DFT results

Crystal	Case	Functional	Remark	Result
surface reaction cyclo[C(CH2CH)CH(O)CHCHCHCH](ads) → cyclo[C(CHCH)CH(O)CHCHCHCH](ads) + H(ads) on Ru(10-11)	-	RPBE//rev-vdW-DF2	not checked against measurements	reaction energy (each species adsorbed separately) -0.44 eV
Mo (110), bare	reaction Hf(NEtMe)4 → C12H31HfN4* + H* (by C-H scission; Hf(NEtMe)4 = tetrakis(ethylmethylamido)hafnium), cell footprint 1.12 nm²	r2SCAN+rVV10	not checked against measurements	reaction energy (from the separated reactants to the adsorbed products) -4.16 eV
ZnF* + * → Zn* + F* on Rh(111), with * a surface site	-	r2SCAN+rVV10//rev-vdW-DF2	this method puts whole depositions too far uphill; the slab's lower magnetic state isn't used	reaction energy (each species adsorbed separately) 0.55 eV
a-SiO2 with a surface OH coverage of 4.1 per nm²	reaction [C2H3O2]* + Zr(NMe2)4 → NMe2* + [C2H3O2]Zr(NMe2)3 (Zr(NMe2)4 = tetrakis(dimethylamido)zirconium) at a full inhibitor layer of acetic acid (bound by AcOH + OH* → C2H3O2* + H2O; 3.4 per nm²), cell footprint 1.45 nm²	ωB97M-V//r2SCAN+rVV10	not checked against measurements; one patch of a glass that a learned potential made; the slab has a lower form	reaction energy (from the separated reactants to the adsorbed products) -1.74 eV; reaction energy (from the separated reactants to the separated products) -0.65 eV
silicon (111) with a full monolayer of OH, one on each top-layer atom	etch step (*Si)3Si(OH) + HCl(g) → (*Si)3SiCl + H2O(g) (HCl replacing OH), computational cell spanning 1.15 nm² in the surface plane	r2SCAN+rVV10	not checked against measurements	reaction energy (from the separated reactants to the separated products) -0.19 eV; reaction energy (from the separated reactants to the adsorbed products, before desorption) -0.44 eV; desorption energy of the gaseous product 0.25 eV